DFT-HSE06 run on ordered Rb0.5Cs0.5Br (space group R-3m, rhombohedral) finished: formation energy = -1.95 eV per atom
MS0 run on BaNi2Pb2O7 (space group I4/mmm) (remark: not the ground state; doubtful: it includes the strain energy of another functional's geometry) finished: formation energy = -1.18 eV per atom
DFT-HSE06 run on Zr2TiCu (space group P42/mmc) (remark: doubtful: it includes the strain energy of another functional's geometry) finished: formation energy = 0.09 eV per atom
OFR2 run on PdNiGeSi (space group Pmc21, orthorhombic) finished: formation energy = -0.41 eV per atom
DFT-r2SCAN run on Na2LiAlI4 (space group I4/mmm, tetragonal) finished: formation energy = -1.16 eV per atom
optB88-vdW run on Sn3SSe5 (space group P3m1, trigonal) finished: formation energy = -0.36 eV per atom
DFT-HSE06 run on Sr2IrAuC (space group P4/mmm, tetragonal) (remark: doubtful: it includes the strain energy of another functional's geometry) finished: formation energy = -0.39 eV per atom
DFT-HSE06 run on Ga3Sb2As (space group P-1) finished: formation energy = -0.20 eV per atom
DFT-PBEsol run on Pt3Au2 (space group R-3m, rhombohedral) finished: formation energy = 0.04 eV per atom
DFT-HSE06 run on PtAg3 (space group P4/mmm, tetragonal) finished: formation energy = -0.02 eV per atom
mBEEF run on HfCu3S4 (space group P-43m) finished: formation energy = -0.69 eV per atom
DFT-r2SCAN run on SrAlF6 (space group Fm-3m) finished: formation energy = -3.38 eV per atom
DFT-PBEsol run on MgCu2SnTe4 (space group I-42m, tetragonal) finished: formation energy = -0.27 eV per atom
DFT-HSE06 run on ZrHfS3Te (space group P3m1, trigonal) (remark: doubtful: it includes the strain energy of another functional's geometry) finished: formation energy = -1.56 eV per atom
optPBE-vdW run on ordered Sr0.5Ca0.5Cd (space group Fm-3m, cubic) finished: formation energy = -0.39 eV per atom
DFT-HSE06 run on Y2AuCu3 (space group P4mm, tetragonal) (remark: doubtful: it includes the strain energy of another functional's geometry) finished: formation energy = -0.38 eV per atom
DFT-PBEsol run on Cd5ZnTe4Se2 (space group Cm, monoclinic) finished: formation energy = -0.44 eV per atom
DFT-PBEsol run on Pt8NiAu (space group P4/m, tetragonal) finished: formation energy = 0.01 eV per atom
PET-OMat-S (machine-learned potential) run on Hf3Zn2In (space group P4/mmm, tetragonal) finished: formation energy = -0.17 eV per atom
SCAN run on ordered Mg0.25Cd0.75O (space group P-43m, cubic) (remark: doubtful: it includes the strain energy of another functional's geometry) finished: formation energy = -1.60 eV per atom
PET-OMat-S (machine-learned potential) run on InGa3TiSb5 (space group R3m, rhombohedral) finished: formation energy = -0.03 eV per atom
r²SCAN+SOC run on Cs5HBr3F (space group Cm, monoclinic) finished: formation energy = -1.86 eV per atom
DFT-PBEsol run on Re9C2N (space group P-62m, hexagonal) finished: formation energy = -0.11 eV per atom
DFT-HSE06 run on YTaAs (space group I4/mmm, tetragonal) finished: formation energy = -0.98 eV per atom
SevenNet-l3i5 (machine-learned potential) run on LaAgOSe (space group P4/nmm, tetragonal) finished: formation energy = -2.02 eV per atom
DFT-HSE06 run on Pb5SSe2Te2 (space group R3m, rhombohedral) finished: formation energy = -0.53 eV per atom
PET-OMAD-S (machine-learned potential) run on Y2CuSn (space group P4/mmm, tetragonal) finished: formation energy = -0.47 eV per atom
r²SCAN+rVV10 run on Sn3STe2 (space group Cm) finished: formation energy = -0.34 eV per atom
MACE-MPA-0 (machine-learned potential) run on CaCuN (space group P42/mmc, tetragonal) finished: formation energy = -0.57 eV per atom
DFT-PBEsol run on In2CoNiSb2 (space group R3m, rhombohedral) finished: formation energy = -0.13 eV per atom
MS1 run on ZnIn4As4S (space group R3m, rhombohedral) (remark: doubtful: it includes the strain energy of another functional's geometry) finished: formation energy = -0.31 eV per atom
MACE-MPA-0 (machine-learned potential) run on MgMnNi4Au2N2 (space group I4/mmm, tetragonal) (remark: not the ground state) finished: formation energy = -0.18 eV per atom